Computed values

1. NaN3 (R-3m): HSE high-frequency dielectric constant 2.23, minimum optical phonon frequency at q = 0 119 1/cm, highest zone-centre phonon wavenumber with the longitudinal-optical (LO) correction 2327 1/cm [expt.: electronic permittivity = 2.2]
2. Sc2Cr3O12 (P213): r²SCAN high-frequency dielectric constant 3.46, minimum optical vibrational frequency 51 1/cm, highest zone-centre phonon wavenumber with the longitudinal-optical (LO) correction 1055 1/cm, largest principal Born effective charge of Sc 6.94 e, maximum principal refractive index n<sub>max</sub> 1.86
3. cesium zinc orthophosphate (Pna2<sub>1</sub>): HSE high-frequency dielectric constant 2.49, minimum optical phonon frequency at q = 0 -17 1/cm, highest zone-centre phonon wavenumber with the longitudinal-optical (LO) correction 1180 1/cm
4. Sc<sub>2</sub>PbSe<sub>4</sub> (Pnma): r²SCAN high-frequency dielectric constant 10.04
5. sodalite-type Al<sub>3</sub>Li<sub>4</sub>Si<sub>3</sub>O<sub>12</sub>Cl: r²SCAN high-frequency dielectric constant 2.37
6. Pb<sub>2</sub>Cs<sub>2</sub>Si<sub>4</sub>O<sub>11</sub> (C2): r²SCAN high-frequency dielectric constant 2.84, minimum optical phonon frequency at q = 0 24 1/cm, highest zone-centre phonon wavenumber with the longitudinal-optical (LO) correction 1137 1/cm
7. Sr3Cd3Sb4 (I-43d): r²SCAN high-frequency dielectric constant 16.93
8. ilmenite-type cadmium metatitanate: r²SCAN high-frequency dielectric constant 5.18, minimum optical phonon frequency at q = 0 115 1/cm, highest zone-centre phonon wavenumber with the longitudinal-optical (LO) correction 744 1/cm
9. Pb<sub>2</sub>CsClF<sub>4</sub> (P4mm): r²SCAN high-frequency dielectric constant 3.13
10. WGaCs<sub>3</sub>O<sub>6</sub> (P1): r²SCAN high-frequency dielectric constant 2.56, minimum optical phonon frequency at q = 0 17 1/cm, highest zone-centre phonon wavenumber with the longitudinal-optical (LO) correction 931 1/cm
11. Ag<sub>2</sub>Sr<sub>5</sub>O<sub>8</sub> (I4/mmm): r²SCAN high-frequency dielectric constant 4.54, minimum optical phonon frequency at q = 0 79 1/cm, highest zone-centre phonon wavenumber with the longitudinal-optical (LO) correction 601 1/cm
12. xenotime YPO4 (I41/amd): HSE high-frequency dielectric constant 3.01, minimum optical phonon frequency at q = 0 125 1/cm, highest zone-centre phonon wavenumber with the longitudinal-optical (LO) correction 1202 1/cm
13. NbCsB<sub>2</sub>O<sub>6</sub> (Pmn2<sub>1</sub>): r²SCAN high-frequency dielectric constant 3.29
14. sulvanite Cu3NbTe4 (P-43m): r²SCAN high-frequency dielectric constant 9.43
15. Li6UO6 (R-3m): r²SCAN high-frequency dielectric constant 3.04, minimum optical vibrational frequency 42 1/cm, highest zone-centre phonon wavenumber with the longitudinal-optical (LO) correction 737 1/cm, dielectric factor 1/ε∞ − 1/ε0 in the Fröhlich coupling 0.178
16. potassium hexabromopalladate (I4/m): r²SCAN high-frequency dielectric constant 5.50
17. Sn<sub>2</sub>GeBr<sub>6</sub> (R-3m): r²SCAN high-frequency dielectric constant 5.23
18. WLiNaO<sub>4</sub> (Cmcm): r²SCAN high-frequency dielectric constant 2.76, minimum optical vibrational frequency -146 1/cm, highest zone-centre phonon wavenumber with the longitudinal-optical (LO) correction 977 1/cm
19. Ac2BeO4 (P21/c): r²SCAN high-frequency dielectric constant 4.30, minimum optical phonon frequency at q = 0 52 1/cm, highest zone-centre phonon wavenumber with the longitudinal-optical (LO) correction 845 1/cm, mean wavenumber of the polar vibrational modes 91 1/cm
20. Bi<sub>2</sub>SnPo<sub>2</sub>Te<sub>2</sub> (R-3m): r²SCAN high-frequency dielectric constant 42.08
21. K<sub>4</sub>Si<sub>3</sub>B<sub>3</sub>O<sub>12</sub>Cl (P-43n): r²SCAN high-frequency dielectric constant 2.42
22. Mg<sub>2</sub>Pb<sub>2</sub>Ag<sub>3</sub>F<sub>11</sub> (P-1): r²SCAN high-frequency dielectric constant 3.19, minimum optical phonon frequency at q = 0 30 1/cm, highest zone-centre phonon wavenumber with the longitudinal-optical (LO) correction 537 1/cm, dielectric factor 1/ε∞ − 1/ε0 in the Fröhlich coupling 0.272
23. hexagonal Li2O2 (P63/mmc): r²SCAN high-frequency dielectric constant 2.88, minimum optical phonon frequency at q = 0 136 1/cm, highest zone-centre phonon wavenumber with the longitudinal-optical (LO) correction 835 1/cm
24. silver(I) tricyanomethanide (R-3c): r²SCAN high-frequency dielectric constant 3.66, minimum optical phonon frequency at q = 0 62 1/cm, highest zone-centre phonon wavenumber with the longitudinal-optical (LO) correction 2248 1/cm